Simulation summary

Hf0.5Zr0.5O2 in the polar orthorhombic Pca2_1 structure doped with Si at 6.25% of cation sites and containing uncompensated O vacancies at 3.12% of O sites, stress-free, one Hf15Zr15Si2O62 SQS, homogeneous ferroelectric reversal, oxygen shifting across the cation planes via the Pbcm phase by DFT (r2SCAN) (remark: not checked against measurements; the polar phase is strongly distorted) => polarisation switching barrier 199.3 meV per formula unit, energy of the switched state relative to the initial state, with the dopant sites unchanged 26.4 meV per formula unit, half of the polarisation reversal 2P_s along the c-axis 80.1 μC/cm²
noncentrosymmetric orthorhombic Pca2₁ polymorph of HfO2, (011) film, in-plane biaxial strain -3%, best (lowest) unconstrained path found for reversing P in 32 f.u. by DFT (LDA) (remark: not checked against measurements; the path passes a structure below both polar states) => polarisation switching barrier 17.5 meV per formula unit
polar orthorhombic (Pca21) HfO2 with Al on 6.25% of the cation sites, Si on 3.12% of the cation sites and compensating vacancies on 1.56% of the O sites, stress-free, one quasi-random Hf29Al2SiO63 cell, uniform polarization reversal through the tetragonal structure by DFT (LDA) (remark: not checked against measurements; the tetragonal structure is distorted) => polarisation switching barrier 69.3 meV per formula unit, energy of the switched state relative to the initial state, with the dopant sites unchanged 55.4 meV per formula unit, half of the polarisation reversal 2P_s along the c-axis 42.4 μC/cm²
polar orthorhombic ZrO2 (Pca21) with clustered Ge dopants on 12.5% of the cation sites, stress-free Zr28Ge4O64 supercell, uniform polarization switching through the Pbcm phase, oxygen passing through the cation planes by DFT (LDA) (remark: not checked against measurements) => polarisation switching barrier 157.1 meV per formula unit, energy of the switched state relative to the initial state, with the dopant sites unchanged -0.1 meV per formula unit, half of the polarisation reversal 2P_s along the c-axis 82.5 μC/cm²
wurtzite AlN with Sc on 8.33% of the cation sites, (0001) film at +1% biaxial strain, one quasi-random Al44Sc4N48 cell, uniform polarization reversal through the layered hexagonal structure by HSE06 on r2SCAN+rVV10 geometries (remark: not checked against measurements) => polarisation switching barrier 301.8 meV per formula unit
HfO2 (polar orthorhombic Pca2₁) doped with Ca on 3.12% of the cation sublattice and charge-balanced by vacancies on 1.56% of O sites, (001)-oriented film at -3% epitaxial strain, biaxial, one Hf31CaO63 special quasirandom structure, uniform switching through the t-phase by DFT (LDA) (remark: not checked against measurements) => polarisation switching barrier 62.2 meV per formula unit, energy of the switched state relative to the initial state, with the dopant sites unchanged 23.0 meV per formula unit, half of the polarisation reversal 2P_s along the c-axis 59.5 μC/cm²
polar orthorhombic (Pca21) Hf0.5Zr0.5O2 with Be on 6.25% of the cation sites and compensating vacancies on 3.12% of the O sites, stress-free, one quasi-random Hf15Zr15Be2O62 cell, uniform polarization reversal with oxygen crossing the cation planes, through Pbcm by r2SCAN+rVV10 (remark: not checked against measurements) => polarisation switching barrier 181.9 meV per formula unit, energy of the switched state relative to the initial state, with the dopant sites unchanged 51.8 meV per formula unit, half of the polarisation reversal 2P_s along the c-axis 68.5 μC/cm²
Sc-doped wurtzite AlN with Sc on 20.8% of cation sites, stress-free, one Al38Sc10N48 SQS, most favourable unconstrained ferroelectric reversal path identified in a cell of 48 f.u. by DFT (r2SCAN) (remark: not checked against measurements) => polarisation switching barrier 75.9 meV per formula unit
Hf0.5Zr0.5O2 (polar orthorhombic Pca2₁) doped with Zn on 3.12% of the cation sublattice and charge-balanced by vacancies on 1.56% of O sites, stress-free, one Zr16Hf15ZnO63 SQS, most favourable unconstrained ferroelectric reversal path identified in a cell of 32 f.u. by DFT (r2SCAN) (remark: not checked against measurements) => polarisation switching barrier 39.1 meV per formula unit
wurtzite AlN with Ca on 25% of the cation sites and Hf on 25% of the cation sites, stress-free, one quasi-random Al24Ca12Hf12N48 cell, uniform polarization reversal through the layered hexagonal structure by r2SCAN+rVV10 (remark: not checked against measurements) => polarisation switching barrier 103.3 meV per formula unit, energy of the switched state relative to the initial state, with the dopant sites unchanged -9.3 meV per formula unit, half of the polarisation reversal 2P_s along the c-axis 94.7 μC/cm²
polar orthorhombic (Pca21) ZrO2 with Gd on 6.25% of the cation sites and F on 3.12% of the anion sites, stress-free, one quasi-random Zr30Gd2O62F2 cell, lowest unconstrained path found for polarization reversal in 32 formula units by DFT (LDA) (remark: not checked against measurements) => polarisation switching barrier 29.6 meV per formula unit
La-doped wurtzite GaN with La on 16.7% of cation sites, film orientation (0001), biaxial strain -1%, one Ga40La8N48 SQS, switching path: uniform, via layered hexagonal by DFT (LDA) (remark: not checked against measurements) => polarisation switching barrier 467.1 meV per formula unit, energy of the switched state relative to the initial state, with the dopant sites unchanged 11.0 meV per formula unit, half of the polarisation reversal 2P_s along the c-axis 126.7 μC/cm²
polar orthorhombic (Pca21) Hf0.5Zr0.5O2 with Ge on 6.25% of the cation sites and uncompensated vacancies on 3.12% of the O sites, stress-free, one quasi-random Hf15Zr15Ge2O62 cell, uniform polarization reversal with oxygen crossing the cation planes, through Pbcm by DFT (LDA) (remark: not checked against measurements) => polarisation switching barrier 135.4 meV per formula unit, energy of the switched state relative to the initial state, with the dopant sites unchanged 0.3 meV per formula unit, half of the polarisation reversal 2P_s along the c-axis 70.1 μC/cm²
ZrO2 (polar orthorhombic Pca2₁) doped with Gd on 6.25% of the cation sublattice and charge-balanced by vacancies on 1.56% of O sites, Zr30Gd2O63 SQS (one configuration), (001) film strained biaxially by 0%, collective polarization reversal with role reversal of polar and spacer layers by HSE06 on r2SCAN+rVV10 geometries (remark: not checked against measurements) => polarisation switching barrier 22.5 meV per formula unit
Hf0.5Zr0.5O2 (polar orthorhombic Pca2₁) doped with Bi on 12.5% of the cation sublattice and charge-balanced by vacancies on 3.12% of O sites, at zero stress, one Hf14Zr14Bi4O62 SQS realization, spatially uniform switching, roles of polar and spacer layers exchanged by DFT (PBEsol) (remark: not checked against measurements) => polarisation switching barrier 29.5 meV per formula unit, energy of the switched state relative to the initial state, with the dopant sites unchanged 20.6 meV per formula unit, half of the polarisation reversal 2P_s along the c-axis 40.4 μC/cm²
Ga,Sc-codoped polar orthorhombic (Pca2_1) ZrO2 with Ga on 3.12% and Sc on 3.12% of the cation sites and compensating vacancies on 1.56% of the O sites, stress-free, one Zr30GaScO63 SQS, most favourable unconstrained ferroelectric reversal path identified in a cell of 32 f.u. by DFT (PBEsol) (remark: not checked against measurements) => polarisation switching barrier 29.9 meV per formula unit